Calculated properties

1. Mg2IrAu (space group Fm-3m): DFT-r2SCAN crystallographic density Dx 11.50 g cm⁻³, cohesive energy Ec 3.94 eV/atom, density of states at the Fermi level 0.36 per eV per atom
2. AgBi2O2I3 (space group P4/nmm): r2SCAN+rVV10 crystallographic density Dx 7.64 g cm⁻³, E_hull (compound itself excluded from the hull) 15 meV/atom, cohesive energy Ec 3.17 eV/atom
3. ordered Cs0.5K0.5VF3 (space group P6_3/mmc): r2SCAN+U crystallographic density Dx 4.06 g cm⁻³
4. GdCoO3 (space group Pnma): DFT-PBE crystallographic density Dx 8.17 g cm⁻³, E_hull (compound itself excluded from the hull) 25 meV/atom, cohesive energy Ec 5.84 eV/atom [observed: density 8.397 g/cm³ (perovskite, from unit-cell volume)]